Simulation summary

formula & system & theory & remark & result \\
\hline
Si(CH$_{3}$)(NH$_{2}$)$_{2}$–NHSiH$_{3}$ + H2O (aqueous Si–N cleavage assisted by NH$_{3}$, SiCN cluster model) & microsolvated by 3 extra waters, 1 mol/L etchant, associative route & PBE0-D3(BJ)/SMD//B3LYP-D4 & this method missed its lab check; the change with temperature is unreliable; ωB97M-V's Si-N barriers are far below those from measured etch rates & log10 of the per-bond transition state theory rate in s⁻¹ at 80 °C in 1 M etchant 0.4 \\
Si–Ge bond cleavage in SiH$_{3}$-GeH$_{3}$ (SiGe cluster model) by HF$_{2}$⁻ and NH$_{4}$⁺ in aqueous solution & 3 more waters included explicitly, 1 mol dm⁻³ etchant with its components already associated, proceeds associatively & ωB97M-V/C-PCM//B3LYP-D4 & this method missed its lab check; the change with temperature is unreliable; rough, as its top isn't a saddle; ωB97M-V's barriers for Ge and SiGe are far above those from measured etch rates & lg(k/s⁻¹) per bond from Eyring theory at 80 °C and c(preassociated etchant) = 1 mol/L -0.8 \\
H$_{3}$PO$_{4}$-mediated Sc–N bond scission in the ScN model cluster ScCl$_{2}$(H$_{2}$O)-NHSc(OH)$_{2}$(H$_{2}$O) in water & plus 3 explicit H2O, etchant conc. 1 M, route beginning with attachment of the incoming group to the metal & r²SCAN-D4/SMD//B3LYP-D4 & this method missed its lab check; the change with temperature is unreliable; rough, as its top isn't a saddle; the metal has fewer neighbors than in many solids, so may react far more easily than its film; the metal may hold too few waters; ωB97M-V's barriers on metals are below measured ones; forms with a further bridge, which can be much lower, were left out & log10 of the per-bond transition state theory rate in s⁻¹ at 80 °C in 1 M etchant 2.8; log10 of the per-bond transition state theory rate in s⁻¹ at 160 °C in 1 M etchant 4.7 \\
aqueous cleavage of the Si-N bond of SiCl(OH)2-NHSiH3 (a cluster model of nitride with leftover Cl) by two HF & 3 more waters included explicitly, 1 mol dm⁻³ etchant with its components already associated, proceeds associatively & DLPNO-CCSD(T)/CBS//B3LYP-D4 plus ωB97M-V/SMD solvation & this method missed its lab check; the change with temperature is unreliable; ωB97M-V's Si-N barriers are far below those from measured etch rates & lg(k/s⁻¹) per bond from Eyring theory at 80 °C and c(preassociated etchant) = 1 mol/L 2.5 \\
aqueous cleavage of the Ge-H bond of Ge(GeH3)3-H (a cluster model of germanium) by acid hydrolysis with H3O⁺ & explicit solvation by 3 extra waters, 1 molar etchant, direct channel, not via an adduct & PBE0-D3(BJ)/SMD//B3LYP-D4 & this method missed its lab check; the change with temperature is unreliable; ωB97M-V's barriers for Ge and SiGe are far above those from measured etch rates & log10 of the per-bond transition state theory rate in s⁻¹ at 80 °C in 1 M etchant -9.7; log10 of the per-bond transition state theory rate in s⁻¹ at 160 °C in 1 M etchant -7.1 \\
Si cluster model Si(SiH$_{3}$)$_{3}$-H undergoing Si-H oxidation by H$_{2}$O$_{2}$ in water & 3 additional explicit water molecules, 1 M etchant, single-step oxidation & ωB97M-V/C-PCM//B3LYP-D4 & this method missed its lab check; the change with temperature is unreliable & log10 of the per-bond transition state theory rate in s⁻¹ at 80 °C in 1 M etchant -10.9 \\
rupture by HF in an aqueous medium of the silicon-silicon bond in the SiF$_{3}$-Si(SiH$_{3}$)$_{2}$GeH$_{3}$ cluster used to model SiGe & microsolvated by 3 extra waters, 1 mol/L etchant, associative route & r²SCAN-D4/SMD//B3LYP-D4 & this method missed its lab check; the change with temperature is unreliable; B3LYP-D4 and ωB97M-V disagree, so the saddle may be misplaced & log10 of the per-bond transition state theory rate in s⁻¹ at 80 °C in 1 M etchant -1.0 \\
aqueous-phase scission of the hafnium–oxygen bond in Hf(OH)$_{3}$-OHf(OH)$_{3}$ (a molecular model for HfO$_{2}$) by H$_{2}$O$_{2}$ (whose oxygen–oxygen bond stays intact) & plus 3 explicit H2O, etchant conc. 1 M, route beginning with attachment of the incoming group to the metal & r²SCAN-D4/SMD//B3LYP-D4 & this method missed its lab check; the change with temperature is unreliable; the metal has fewer neighbors than in many solids, so may react far more easily than its film; the metal may hold too few waters; ωB97M-V's barriers on metals are below measured ones; forms with a further bridge, which can be much lower, were left out & log10 of the per-bond transition state theory rate in s⁻¹ at 80 °C in 1 M etchant 5.2 \\
HF$_{2}$⁻-induced rupture of the Ge–Ge bond in the model germanium cluster Ge(GeH$_{3}$)$_{2}$(OH)-GeH$_{3}$ in water with NH$_{4}$⁺ present & microsolvated by 3 additional H2O, c(preassociated etchant) = 1 mol/L, direct path without an adduct & LC-ωPBE-D3(BJ)/SMD//B3LYP-D4 & this method missed its lab check; the change with temperature is unreliable; ωB97M-V's barriers for Ge and SiGe are far above those from measured etch rates & lg(k/s⁻¹) per bond from Eyring theory at 80 °C and c(preassociated etchant) = 1 mol/L -10.5 \\
aqueous cleavage of the Si-P bond of SiH2(OH)-PH2 (a cluster model of phosphorus-doped silicon) by HF2⁻ with NH4⁺ & 3 more waters included explicitly, 1 mol dm⁻³ etchant with its components already associated, proceeds associatively & ωB97M-V/C-PCM//B3LYP-D4 & this method missed its lab check; the change with temperature is unreliable & lg(k/s⁻¹) per bond from Eyring theory at 80 °C and c(preassociated etchant) = 1 mol/L 2.2 \\
solution-phase oxidation of the Si-Si linkage of Si(OH)$_{3}$-Si(OH)$_{3}$ (a molecular cluster representing silicon) by HO$_{2}$⁻ in water & multistep oxidation in 1 M etchant with 3 extra explicit solvent waters & ωB97M-V/C-PCM//B3LYP-D4 & this method missed its lab check; the change with temperature is unreliable & log10 of the per-bond transition state theory rate in s⁻¹ at 80 °C in 1 M etchant 9.6 \\
OH⁻ attack on a Si(OSiH$_{3}$)(OH)$_{2}$-OSiH$_{3}$ cluster representing SiO$_{2}$ with Si–O bond rupture in aqueous medium & no additional explicit waters, 1 M etchant, associative pathway & PBE0-D3(BJ)/SMD//B3LYP-D4 & this method missed its lab check; the change with temperature is unreliable; with so few waters the barrier may be far off & log10 of the per-bond transition state theory rate in s⁻¹ at 80 °C in 1 M etchant 3.4 \\